Simulation summary

When gaseous Al(tBu) (name: (tert-butyl)aluminium) is calculated with B2GP-PLYP-D3(BJ)//ωB97X-D3(BJ), the ionisation energy (vertical) is 7.15 eV and the first adiabatic ionization energy is 6.92 eV. We ran PBE0-D3(BJ)//ωB97X-D3(BJ) on gaseous SnMeI2 (name: diiodo(methyl)tin) (remark: not checked against measurements) and found that its ionisation energy (vertical) is 7.91 eV, its first adiabatic ionization energy is 7.26 eV and its electron affinity (adiabatic) is 3.12 eV. When gaseous NFCl (name: chlorofluoronitrogen) is calculated with CCSD(T)//ωB97X-D3(BJ) (remark: not checked against measurements), the ionisation energy (vertical) is 10.83 eV, the first adiabatic ionization energy is 10.65 eV and the vertical electron affinity is 1.12 eV. When gaseous MnF (name: manganese monofluoride) is calculated with ωB97M-V//ωB97X-D3(BJ) (remark: not checked against measurements), the ionisation energy (vertical) is 8.04 eV, the first adiabatic ionization energy is 7.92 eV, the vertical electron affinity is 1.30 eV, the electron affinity (adiabatic) is 1.33 eV and the anion vertical detachment energy is 1.37 eV. We ran B2GP-PLYP-D3(BJ)//ωB97X-D3(BJ) on gaseous BCl(NH3) (name: amminechloroboron) (remark: not checked against measurements) and found that its ionisation energy (vertical) is 7.10 eV and its first adiabatic ionization energy is 6.43 eV. We ran B2GP-PLYP-D3(BJ)//ωB97X-D3(BJ) on gaseous Mo(acac)2 (name: bis(acetylacetonato)molybdenum) (remark: not checked against measurements) and found that its ionisation energy (vertical) is 6.50 eV, its first adiabatic ionization energy is 5.88 eV and its vertical electron affinity is 0.05 eV. We ran B2GP-PLYP-D3(BJ)//ωB97X-D3(BJ) on gaseous Nb(SH)4 (name: tetrakis(sulfanyl)niobium) (remark: not checked against measurements) and found that its ionisation energy (vertical) is 7.57 eV, its first adiabatic ionization energy is 7.12 eV and its vertical electron affinity is 1.37 eV. When gaseous Ti(SiMe3)Cl3 (name: trichloro(trimethylsilyl)titanium) is calculated with r2SCAN-D4//ωB97X-D3(BJ) (remark: not checked against measurements), the ionisation energy (vertical) is 8.27 eV, the adiabatic ionization energy (rearranged cation) is 7.02 eV, the vertical electron affinity is 1.45 eV, the electron affinity (adiabatic) is 2.08 eV and the anion vertical detachment energy is 2.38 eV.